## Ta(HN(CH3)2)(N(CH3)2)2(NH) adsorbed on N-terminated ε-TaN(10-11)
rev-vdW-DF2 results
smallest bond length between Ta of the adsorbate and N of the surface: 2.23 Å
minimum Ta-Ta bond length between adsorbate and surface: 2.92 Å
smallest bond length between N of the adsorbate and Ta of the surface: 2.12 Å
length of the longest Ta-N bond within the adsorbed species: 2.26 Å
length of the longest C-N bond within the adsorbed species: 1.49 Å